| compound | space group | system | functional | remark | ionization potential [eV] |
|---|---|---|---|---|---|
| La4N2Se3(100) surface | Pnnm | 7.2 Å film | HSEsol | - | 5.67 |
| InP (indium phosphide) | - | (110)-oriented slab, about 8 Å thick, with N for the outermost P | HSE06 | doubtful: the step to a band edge, which was taken from another method's bands, may not hold here | 5.37 |
| In2NP | P3m1 | (11-20) surface, 5.8 Å film | LAK | - | 5.43 |
| ordered AlAs0.5P0.5(11-20) surface | P3m1 | 5.9 Å film | LAK | - | 5.85 |
| ordered Hf0.5Ti0.5O2(010) surface | Pc | 15.0 Å film | PBE | - | 7.25 |
| SiO2 (silica) | - | (110)-oriented slab, about 12 Å thick | PBEsol | - | 7.81 |
| B3 aluminum phosphide(110) surface | - | 5.8 Å film | PBEsol | - | 5.59 |
| wurtzite magnesium telluride(11-20) surface | - | 4.6 Å film | PBE | - | 5.97 |
| GaNbO4 (gallium niobate) | I-4m2 | (100) surface, 3.8 Å film | HSE06@PBE | - | 9.12 |
| ordered Hg0.5Zn0.5O(11-20) surface | P3m1 | 5.1 Å film | PBE0+D3(BJ) | - | 7.42 |
| CGeSiSn(11-20) surface | R3m | 3.7 Å film | PBEsol | - | 4.95 |
| Cd3HgMgTe5(100) surface | Imm2 | 4.7 Å film | LDA | - | 5.55 |